First-principles data

Pb2Zn5S5Te2 in R3m by PBEsol (remark: without LO-TO splitting) → highest zone-center phonon frequency 326 cm⁻¹
rhombohedral SnPbSc₂O₆ in R3 by r²SCAN (remark: without LO-TO splitting) → highest zone-center phonon frequency 666 cm⁻¹
orthorhombic SnAlAgSc in Pmmm, lattice fixed to that of ScAgGaSn by HSE06 → calculated band gap 0.00 eV
Ir3Ga2Al in P4/mmm, +1.5% biaxial strain in the (001) plane by r²SCAN → energy relative to the unstrained cell 7.300 meV/atom, mean in-plane stress, positive in tension 5.176 GPa
monoclinic Pb₅Si₃ in Pm by rev-vdW-DF2 → calculated band gap 0.00 eV
trigonal GeSSe in P-3m1, lattice fixed to that of HfSSe by rVV10 (remark: without LO-TO splitting) → highest zone-center phonon frequency 307 cm⁻¹
cubic InZnY₂ in Fm-3m by r²SCAN → lattice constant a 7.340 Å, density 6.013 g/cm³, mean distance to the nearest neighbour 3.178 Å, shortest distance from Y to its first shell of neighbours 3.178 Å, longest distance from Y to its first shell of neighbours 3.178 Å
GeSi3C4 in P-4m2 by PBEsol (remark: without LO-TO splitting) → highest zone-center phonon frequency 889 cm⁻¹
orthorhombic RuCoW in Imm2 by r²SCAN → volume 13.6 Å³ per atom
Mn5Al2 in C2/m, at 6 GPa by PBEsol (remark: without LO-TO splitting) → highest zone-center phonon frequency 437 cm⁻¹
orthorhombic ordered Mg₀.₇₅Hg₀.₂₅O in Imm2 by rMS-RPBEl → mean electron effective mass 0.26 electron masses
GaBP2 in P-4m2 by r²SCAN → calculated band gap 0.69 eV
trigonal MoWTa₂N₄ in P3m1 by HSE06 → density of states within about 0.2 eV of the Fermi level 0.271 states/eV per atom
BaIn2Te4 in P4/nbm by r²SCAN (remark: without LO-TO splitting) → highest zone-center phonon frequency 193 cm⁻¹
half-Heusler lanthanum platinum bismuthide by revM06 → calculated smallest direct gap 0.818 eV
tetragonal RhTa in P4/mmm by M06-SX → calculated band gap 0.00 eV [experiment: RhTa (phase not stated): band gap = 0 eV (a metal, no gap)]
rhombohedral SnCoF₆ in R-3 by LDA+U → net magnetic moment 0.38 μB per atom
orthorhombic In₂ScAlN₄ in Cmmm by PBEsol → mean electron effective mass 0.16 electron masses
tetragonal Pt₃Au in I4/mmm by PBEsol → resistivity at 300 K 12.1 μΩ cm
monoclinic ZrHfMg₂N₄ in P2/m by DD-r2SCANH → calculated band gap 2.35 eV
rutile stannic oxide in P4₂/mnm by PET-OMAD-S (machine-learned potential) (remark: without LO-TO splitting) → highest zone-center phonon frequency 723 cm⁻¹ [experiment: highest zone-centre phonon = 776 cm⁻¹ (rutile, single crystal, B2g, Raman)]
cubic V₃Se in Pm-3n by HSE06 → volume 12.7 Å³ per atom
orthorhombic Ir₅Fe in Cmmm by optB88-vdW → calculated band gap 0.00 eV
Sr3CaAg8 in Cm by SevenNet-l3i5 (machine-learned potential) → shear modulus (Hill average) 13.46 GPa, Young's modulus (Hill average) 36.61 GPa, highest zone-centre vibration of the computed cell 135.3 cm⁻¹, energy of mixing from CaAg2 and SrAg2 in the Imma structure 4.565 meV/atom, Poisson's ratio (Hill average) 0.360, longitudinal speed of sound in a polycrystal 3.147 km/s
Sr2Au2GeSi in P4mm, on the lattice of Sr2Rh2GeSi by PBEsol → resistivity times mean free path, ρλ (along c) 52.89 10⁻¹⁶ Ω m²
monoclinic ZnCd₅Se₄Te₂ in Cm by r²SCAN → formation energy -0.69 eV per atom
Hf2LiGa in Fm-3m, on the lattice of Hf2CuGa by r²SCAN → electron-phonon coupling constant λ 0.252, electrons' mean free path at 300 K 7.303 nm
chalcopyrite MgGeSb₂ by PBEsol → formation energy -0.04 eV per atom
rhombohedral Zn₃La₃Si₂Ge in R32 by PBEsol → density of states within about 0.4 eV of the Fermi level 0.664 states/eV per atom, shear modulus (Hill average) 60.58 GPa, Young's modulus (Hill average) 145.2 GPa, highest zone-centre vibration of the computed cell 332.1 cm⁻¹, energy of mixing from LaZnSi and LaZnGe in the P-6m2 structure -0.567 meV/atom, Poisson's ratio (Hill average) 0.199
AgPt2Cu in Pmmm by HSE06 (remark: without LO-TO splitting) → highest zone-center phonon frequency 196 cm⁻¹
hexagonal GaPdAl in P-6m2 by RPA@r2SCAN (remark: doubtful: it includes the strain energy of another functional's geometry) → formation energy -0.36 eV per atom
TaGaP in P4/nmm by PET-MAD-S 1.6 (machine-learned potential) → lowest optical phonon at the zone centre (negative if imaginary) 105.3 cm⁻¹